Calculated properties

Task: estimate the PET-OMAD-S (machine-learned potential) result for Si2GeSn (P3m1) (-2.25% [1-100] uniaxial strain, lateral dimensions fixed).
Answer: energy relative to the unstrained cell 4.237 meV/atom and uniaxial stress, positive in tension -2.553 GPa

Task: estimate the DFT-PBE result for a two-dimensional structure of Ga2TeSe (biaxially strained in plane by -0.5%).
Answer: energy relative to the unstrained cell 0.531 meV/atom and mean in-plane stress, positive in tension -0.384 N/m

Q: What does PET-MAD-S 1.6 (machine-learned potential) give for TaNbO5 (Cm) (-2.25% biaxial strain parallel to (001))?
A: The energy relative to the unstrained cell is 9.275 meV/atom and the mean in-plane stress, positive in tension is -3.645 GPa.

Task: estimate the DFT (LDA) result for Au3AgIn (P3m1) (-2% biaxial strain in the (0001) plane) (remark: doubtful).
Answer: energy relative to the unstrained cell 9.059 meV/atom

Task: estimate the PET-OMat-S (machine-learned potential) result for a two-dimensional structure of MoSe2 (+2.4% in-plane uniaxial strain perpendicular to the shortest lattice vector).
Answer: energy relative to the unstrained cell 4.836 meV/atom and uniaxial stress, positive in tension 2.057 N/m

Q: What does DFT-PBE give for In2GaAs3 (P63mc) (-0.5% biaxial strain in the (0001) plane)?
A: The energy relative to the unstrained cell is 0.536 meV/atom and the mean in-plane stress, positive in tension is -0.579 GPa.

Q: What does Tersoff (force field) give for SiGe (Pmma) (+1.2% biaxial strain parallel to (100))?
A: The energy relative to the unstrained cell is 3.476 meV/atom and the mean in-plane stress, positive in tension is 2.140 GPa.

Q: What does MACE-MPA-0 (machine-learned potential) give for FePdNiPt (P4/mmm) (-2.4% biaxial strain parallel to (001))?
A: The energy relative to the unstrained cell is 13.57 meV/atom and the mean in-plane stress, positive in tension is -6.875 GPa.

Task: estimate the DFT-PBEsol result for beta-HGaO2 (-1% biaxial strain parallel to (001)).
Answer: energy relative to the unstrained cell 1.736 meV/atom and mean in-plane stress, positive in tension -3.615 GPa

Task: estimate the SevenNet-0 (machine-learned potential) result for Ta2TiC3 (Immm) (-0.5% biaxial strain parallel to (010)).
Answer: energy relative to the unstrained cell 1.064 meV/atom and mean in-plane stress, positive in tension -3.162 GPa

Q: What does DFT-PBE give for Cd2SSe (P3m1) (+3% biaxial strain parallel to (11-20))?
A: The energy relative to the unstrained cell is 11.60 meV/atom and the mean in-plane stress, positive in tension is 2.210 GPa.

Q: What does DFT-PBEsol give for La2O3 (P6/mmm) (+2% biaxial strain parallel to (0001), zero out-of-plane strain)?
A: The energy relative to the unstrained cell is 9.890 meV/atom and the mean in-plane stress, positive in tension is 3.631 GPa.

Task: estimate the DFT-PBE result for cubic perovskite KNbO3 (+2% biaxial strain parallel to (001), zero out-of-plane strain).
Answer: energy relative to the unstrained cell 13.90 meV/atom and mean in-plane stress, positive in tension 8.053 GPa

Task: estimate the MACE-MPA-0 (machine-learned potential) result for YNi5 (P6/mmm) (+1% biaxial strain parallel to (0001)).
Answer: energy relative to the unstrained cell 2.373 meV/atom and mean in-plane stress, positive in tension 2.723 GPa

Q: What does DFT (r2SCAN) give for La3NbO7 (Cmcm) (-1.2% biaxial strain parallel to (001))?
A: The energy relative to the unstrained cell is 3.790 meV/atom and the mean in-plane stress, positive in tension is -3.208 GPa.

Q: What does EAM (force field) give for AgAl (R-3m) (+2.4% biaxial strain parallel to (0001), zero out-of-plane strain) (remark: doubtful: it relaxed to a cell whose proportions differ from the given one's by over 8%)?
A: The energy relative to the unstrained cell is 13.04 meV/atom and the mean in-plane stress, positive in tension is 4.645 GPa.

Q: What does PW91 give for Pb2SO5 (C2/m) (-1% biaxial strain parallel to (001))?
A: The energy relative to the unstrained cell is 1.098 meV/atom and the mean in-plane stress, positive in tension is -0.862 GPa.

Q: What does MACE-MPA-0 (machine-learned potential) give for GaTa (Cmmm) (uniaxially strained by -1.5% along [010])?
A: The energy relative to the unstrained cell is 0.373 meV/atom and the uniaxial stress, positive in tension is -0.409 GPa.

Task: estimate the PET-OMAD-S (machine-learned potential) result for In6GaSb7 (R3m) (+0.8% biaxial strain parallel to (0001)).
Answer: energy relative to the unstrained cell 1.160 meV/atom and mean in-plane stress, positive in tension 0.699 GPa

Task: estimate the DFT-PBEsol result for a sheet of SnSiSSe3 (+2.4% biaxial strain in its plane).
Answer: energy relative to the unstrained cell 12.61 meV/atom and mean in-plane stress, positive in tension 2.213 N/m

Q: What does CHGNet 0.3.0 (machine-learned potential) give for 2H-SiC (P63mc) (+2.25% shear strain between [1-100] and [0001])?
A: The energy relative to the unstrained cell is 0.754 meV/atom and the shear stress is 1.094 GPa.

Task: estimate the SevenNet-0 (machine-learned potential) result for Lu2S3 (R-3c) (+2% [11-20] uniaxial strain, lateral dimensions fixed).
Answer: energy relative to the unstrained cell 3.167 meV/atom and uniaxial stress, positive in tension 2.119 GPa

Task: estimate the rev-vdW-DF2 result for WO3 (Pm-3m) (-1% uniaxial strain along [001]).
Answer: energy relative to the unstrained cell 2.775 meV/atom and uniaxial stress, positive in tension -6.584 GPa

Q: What does EAM (force field) give for CuZr (Pm-3m) (-2% biaxial strain parallel to (111))?
A: The energy relative to the unstrained cell is 11.11 meV/atom and the mean in-plane stress, positive in tension is -5.530 GPa.

Q: What does SevenNet-0+D3(BJ) (machine-learned potential) give for HfZrO4 (P-4m2) (+0.5% biaxial strain parallel to (001))?
A: The energy relative to the unstrained cell is 0.930 meV/atom and the mean in-plane stress, positive in tension is 2.642 GPa.

Task: estimate the MACE-MPA-0 (machine-learned potential) result for Ca2MgH4P2O10 (P-1) (-2% biaxial strain parallel to (001)).
Answer: energy relative to the unstrained cell 4.513 meV/atom and mean in-plane stress, positive in tension -3.692 GPa

Q: What does DFT (LDA) give for Ga2CS (P3m1) (+1.2% biaxial strain in the (10-10) plane)?
A: The energy relative to the unstrained cell is 2.803 meV/atom and the mean in-plane stress, positive in tension is 2.413 GPa.

Task: estimate the LAK result for L21 TiFe2Sn (-1% biaxial strain parallel to (001)).
Answer: energy relative to the unstrained cell 3.995 meV/atom and mean in-plane stress, positive in tension -4.415 GPa

Q: What does PET-MAD-S 1.6 (machine-learned potential) give for Cs2PbSnCl6 (P4/mmm) ([110]–[001] shear strain: +5.4%)?
A: The energy relative to the unstrained cell is 1.859 meV/atom and the shear stress is 0.312 GPa.

Task: estimate the rev-vdW-DF2 result for ScGe2BiSe5 (P3m1) (-1% biaxial strain parallel to (0001)).
Answer: energy relative to the unstrained cell 1.345 meV/atom and mean in-plane stress, positive in tension -0.843 GPa

Task: estimate the DFT-PBE result for Ba4HfZrTi2O12 (Amm2) (+1% biaxial strain parallel to (100)).
Answer: energy relative to the unstrained cell 2.169 meV/atom and mean in-plane stress, positive in tension 2.396 GPa

Task: estimate the PET-OMat-S (machine-learned potential) result for a two-dimensional structure of CrOCl (biaxially strained in plane by +2.4%).
Answer: energy relative to the unstrained cell 12.25 meV/atom and mean in-plane stress, positive in tension 3.638 N/m